First-principles data

Calculations on the Pt₂AuGa₂ (100) surface (#127) (14.8 Å thick film) with r2SCAN yield a surface energy σ of 1.24 J/m2.

With HISS, we obtain for the Mg₂GeSiO₆ (010) surface (#14) (5.0 Å thick film) (remark: doubtful: it includes the strain energy of another functional's geometry) a surface energy σ of 1.29 J/m2.

Calculations on the Cr₃N₂ (0001) surface (#167) (7.1 Å thick film) with MACE-MPA-0 (machine-learned potential) yield a surface energy σ of 2.06 J/m2.

With MACE-MPA-0 (machine-learned potential), we obtain for the (100) surface of SrPdZnSn2 (P4/nmm) (4.5 Å film) a surface energy σ of 0.67 J/m2.